| Formula | Space group | Theory | Frequency of the lowest Γ-point optical mode (negative values denote imaginary frequencies) [1/cm] |
|---|---|---|---|
| GaInNAs | R3m | PET-OMat-S (machine-learned potential) | 54.61 |